| Formula | System | Method | Remark | Result |
|---|---|---|---|---|
| amorphous TiSi2O6 | one N2 molecule, at one cell's lowest site, centred 2.55 Å from the nearest atom of the undisturbed glass, closest contact N to Ti 2.40 Å | rev-vdW-DF2 on r2SCAN+rVV10 geometries | not checked against measurements; a learned potential made the glass | incorporation energy relative to the isolated gas species (negative if bound) -0.09 eV |
| Si3N4 on the polar faces of Al0.25Ga0.75N | N atom (bonded to 1 H at 1.02 Å, 1 Si at 1.71 Å and 1 Ga at 1.89 Å; 3.9 Å from the defect's centre; 1.2 Å into the amorphous Si3N4 from the interface at the metal face (0001) of Al0.25Ga0.75N) at interstitial H (charge -1; 0.9 Å into the amorphous Si3N4 from the interface at the metal face (0001) of Al0.25Ga0.75N) in a stack | HSE06 ΔSCF | atoms' shifts narrowly missed their lab check; one small model of the interface; a bond of the stack has broken; includes this model's interface dipole | shift in the nitrogen 1s core-electron binding energy from its mean inside the pristine Al0.25Ga0.75N -1.28 eV |
| the reaction CH3CCH* → CH2CCH* + H* on Al-terminated NiAl(100) | - | rev-vdW-DF2 | this method missed its lab check | barrier height from the adsorbed reactant to the transition state 1.13 eV; saddle-point energy with respect to the gaseous reactant -1.76 eV |
| OH-terminated α-Al2O3(0001) with a bridging-OH coverage of 15.3 per nm² | reaction O-AlBr2* + H2O → O-AlBr(OH)* + HBr (co-reactant's ligand exchange; following O-H* + AlBr3 → O-AlBr2* + HBr; the grafted Al is bonded to one O and two OH of the surface), in-plane supercell area 1.37 nm² | transition-state theory on rev-vdW-DF2//r2SCAN+rVV10 | r2SCAN+rVV10 missed its lab check on barriers; a lower path may exist; the products lie above the transition state; the saddle may be that of another motion | log rate (base 10, s⁻¹ per free site) with the gas at 1 Torr as the initial state, at 300 °C 4.8; log rate (base 10, s⁻¹ per free site) with the gas at 1 Torr as the initial state, at 400 °C 4.6; log10[k(100 °C)/s⁻¹], starting from the adsorbed state 8.0; log10[k(200 °C)/s⁻¹], starting from the adsorbed state 9.2; log10[k(300 °C)/s⁻¹], starting from the adsorbed state 10.0; log10[k(400 °C)/s⁻¹], starting from the adsorbed state 10.6 |
| amorphous mixed oxide of indium, gallium and zinc in the atomic proportions 1:3:6 | Zn atom (bonded to 4 O; to 5 O without the defect; 2.63 Å from the defect) at interstitial H (charge -1; as a hydroxyl; nearest metals Zn at 2.3 Å, Zn at 2.3 Å, Zn at 2.6 Å, Zn at 2.7 Å and In at 2.8 Å) | LAK on r2SCAN geometries | such values missed their lab check; a learned potential made the glass; metals trap two of the electrons, and in HSE06 such forms are almost never as stable as charge +1 | ⁶⁷Zn quadrupole coupling C_Q (eQV_zz/h) 20.6 MHz |
| cubic rocksalt (B1) AlN with magnesium and tin substituting 16.7% and 16.7% of the cations, respectively | no applied stress, one SQS realization with cell contents Al32Mg8Sn8N48 | r2SCAN+rVV10 | - | CN_eff(Al) 5.8; mean bond length of aluminum atoms 2.055 angstrom; CN_eff(Sn) 5.9; mean bond length of tin atoms 2.137 angstrom; CN_eff(Mg) 5.8; mean bond length of magnesium atoms 2.149 angstrom |
| gas-phase formation of SnH4 and BH2CH3 from SnH3(CH3) and BH3 via ligand exchange | - | r2SCAN-D4//ωB97X-D3(BJ) | not checked against measurements | enthalpy change from reactants to products at 298 K -38.4 kJ mol⁻¹ |
| second transition state in the aqueous cleavage of the Si-F bond of Si(OH)3-F by acid hydrolysis with H3O⁺ | 2 further explicit waters, etchant at 1 mol/L, associative path; at this point: Si-F breaks and 2 H transfers | B3LYP-D4/C-PCM | - | Si–F distance to the leaving group 2.219 angstrom; imaginary frequency magnitude 213 cm^-1 |
| the product complex of the gas-phase ligand exchange RhCl3 + SiH(CH3)3 → RhHCl2 + SiCl(CH3)3 | singlet | ωB97M-V//ωB97X-D3(BJ) | not checked against measurements; a ground state's spin is unsure | relative enthalpy ΔH at 298 K (isolated reactants taken as zero) -211.6 kJ mol⁻¹ |
| Pd at an Ti site in a-TiB2 | site-averaged | RPBE on r2SCAN geometries | not checked against measurements; a learned potential made the glass; some hops differ from the host atom's; sites were chosen for an easy hop of the host's atom | binding energy to a neighboring Ti vacancy (positive = attractive) 0.05 eV |
| bare m-HfO2(-111) surface | ordered monolayer of the carboxylic acid C7HF5O2 (R-COOH → RCOO* + H*, R = pentafluorophenyl, H* on a surface anion) | optB88-vdW on rev-vdW-DF2 geometries | this kind of calculation missed its lab check | packing density with the lower energy per molecule (2.29 vs. 3.44) 3.44 molecules/nm² |
| the aqueous cleavage of the Si-C bond of Si(CH3)(OH)2-CH3 (a cluster model of a low-k organosilicate) by HF2⁻ | 3 further explicit waters, etchant at 1 mol/L, associative path | ωB97M-V/SMD//B3LYP-D4 | this method missed its lab check | gas-phase electronic contribution to the activation free energy at 25 °C 31.2 kJ mol⁻¹; implicit-solvent correction to the activation free energy at 25 °C 61.2 kJ mol⁻¹; ZPE correction to the activation free energy at 25 °C 6.1 kJ mol⁻¹; thermal enthalpy contribution to the Gibbs free energy of activation at 25 °C -0.5 kJ mol⁻¹; entropic contribution (−TΔS‡) to the Gibbs free energy of activation at 25 °C 53.9 kJ mol⁻¹ |
| m-phase HfO2 (P21/c) containing strontium at 3.12% and molybdenum at 3.12% of all cations | no applied stress, one SQS realization with cell contents Hf30SrMoO64 | r2SCAN+rVV10 | - | average QTAIM atomic charge of Sr 1.58 e; average QTAIM atomic charge of Hf 2.72 e; average QTAIM atomic charge of Mo 2.84 e; average QTAIM atomic charge of O -1.34 e |
| amorphous In-Zn oxide (In:Zn = 1:3) | O atom (bonded to 4 Zn; to 5 Zn without the defect; 2.19 Å from the defect) at an O vacancy (charge +2; the missing O was bonded to 4 Zn; nearest metals Zn at 1.9 Å, Zn at 2.1 Å, Zn at 2.4 Å, Zn at 2.9 Å and Zn at 2.9 Å) | HSE06 on r2SCAN geometries | such values missed their lab check; a learned potential made the glass | ¹⁷O quadrupole coupling constant (C_Q) 2.81 MHz |
| amorphous InGaZnO4 | Ga atom (bonded to 4 O; to 5 O without the defect; 2.50 Å from the defect) at interstitial H (charge +1; as a hydroxyl; nearest metals Ga at 2.5 Å, Ga at 2.5 Å, In at 2.8 Å, In at 2.8 Å and Ga at 3.2 Å) | LAK on r2SCAN geometries | such values missed their lab check; a learned potential made the glass; includes a lasting rearrangement of the glass | ⁷¹Ga QCC (C_Q) -14.8 MHz |
| Nb_5 on clean Ta-terminated θ-TaN(0001) | lowest-energy isomer identified, without surface reaction | r2SCAN+rVV10 | this method missed its lab check; the program warned about an electronic state; the slab's magnetism may be an artefact | energy per atom to break the cluster up completely into isolated adatoms on the surface 0.34 eV; single-atom removal energy, referenced to an isolated adatom on the surface 0.35 eV; energy per atom relative to the bulk metal 0.28 eV; E_bind per atom, free-atom reference (positive = stable) 6.48 eV; energy cost of dividing into two surface-bound clusters with 3 and 2 atoms 0.49 eV |
| amorphous mixed oxide of indium, gallium and zinc in the atomic proportions 1:1:2 | hydroxyl's O at interstitial H (charge +1) | LAK with a full core hole on r2SCAN geometries | such values missed their lab check; a learned potential made the glass; some sites include a lasting rearrangement of the glass | mean O K-edge onset energy of the 3 sites coordinated by 1 In and 1 Ga (at a cross section of 0.25 Mb, 1 eV broadening, aligned to the experimental ZnO peak) 533.28 eV; site-averaged O K-edge XANES onset energy (3 sites with 1 In, 1 Ga, and 1 Zn nearest neighbors, 0.25 Mb cross-section criterion, 1 eV broadening, energy scale aligned with the measured ZnO peak) 534.00 eV; mean O K-edge onset energy of the 9 sites coordinated by 1 In and 2 Zn (at a cross section of 0.25 Mb, 1 eV broadening, aligned to the experimental ZnO peak) 533.48 eV; site-averaged O K-edge XANES onset energy (3 sites with 3 Zn nearest neighbors, 0.25 Mb cross-section criterion, 1 eV broadening, energy scale aligned with the measured ZnO peak) 533.30 eV; O K-edge XAS centroid (528–548 eV, 1 eV broadening, calibrated to the measured ZnO peak, averaged over 34 sites) 539.34 eV; normalized first moment of the O K-edge XAS over 528–548 eV (1 eV broadening, energy axis aligned to the experimental ZnO peak, lowest of 34 sites) 539.02 eV |
| HF-adsorbed β-Si3N4(0001) (5.3 HF per nm², starting termination 6.0 F and 6.0 NH per nm²) | removal of one surface atom as NH3(g), 1.50 nm² slab cell | rev-vdW-DF2//r2SCAN+rVV10 | not checked against measurements; a rebuilt layer, which a real surface needn't reach; an upper bound | ΔE_removal at the most favorable site found, with any ligands drawn from the surface 0.72 eV |
| Si dangling bond (backed by two O and one Si) with added O near the interface of SiO2 on Si(001) (model 2) | z = 0.9 Å into amorphous SiO2, with z = 0 at interface 1 | r²SCAN | one site in one model; a nearby site is lower; a lower state of another sort isn't counted; the site was built around H, so may be tight; a lower structure may be missing; the passivant also bonds to other atoms; not checked against measurements | binding energy of O relative to a free O atom (positive if bound), charge state 0 before and after binding 6.93 eV; binding energy of O relative to a free O atom (positive if bound), charge state -1 before and after binding 7.27 eV |
| free-standing HfO2 slab (parent phase: monoclinic P21/c, orientation: (-111), cation layers: 6) | with 2 H2O taken up on each face, doped with 1 Al for Hf and 1 interstitial H per 44 Å² cell, dopants in the second cation layer | r2SCAN+rVV10 | not checked against measurements | Al solution energy with α-Al2O3 and H2O as reactants and monoclinic HfO2 as product 0.951 eV per Al |
| B at a Σ = 13 (431)[-111] symmetric tilt GB in body-centred cubic W | one segregated atom for every 1.02 nm² of boundary | r²SCAN | only its sign was checked against measurements | Rice-Wang change in work of separation per solute atom, solute at its most stable site on either fracture surface (negative if embrittling) 0.57 eV; solute-induced change in work of separation, with the solute at its most stable site on either fracture surface 0.09 J/m^2 |
| c-boron nitride | titanium-on-boron substitution (Ti_B), ground-state configuration in each charge state | r²SCAN | not checked against measurements | lowest principal value of the force dipole tensor at defect charge q = 0 (positive when it dilates the crystal) 28.5 eV; middle principal value of the elastic dipole tensor P_ij at q = 0 (positive = expands the crystal) 28.5 eV; maximum eigenvalue of the elastic dipole tensor P_ij for q = 0 (positive = expansive) 32.4 eV |
| AB-type Ir-on-Ir(100) thermal ALD (A = Ir(acac)3, B = O2) | doses: 10 Pa for 2 s then 100 Pa for 10 s, with 5 s purges, acac: acetylacetonate | a mean-field microkinetic model on optB88-vdW//rev-vdW-DF2 (worse than guessing on published processes) | this model missed its lab check; the model has no sink for the precursor's carbon, so any that stays limits growth; saturation is unsure, as dense layers rebuild the surface | lowest deposition temperature within the ALD window, scanned from 50 to 400 °C 75 °C |
| reaction Ni(acac)2(g) + 3 SiH2I2(g) → NiSi(s) + 2 SiI3OC(CH3)(CHC(CH3)(O))(g) + 3 H2(g) | acac: acetylacetonate | rev-vdW-DF2 | this method missed its lab check, putting depositions too far uphill | ΔE_elec of reaction -2.54 eV; ΔG_rxn (200 °C, each gas at 1 bar) -2.73 eV; ΔG_rxn (300 °C, each gas at 1 bar) -2.76 eV; ΔG_rxn (400 °C, each gas at 1 bar) -2.79 eV |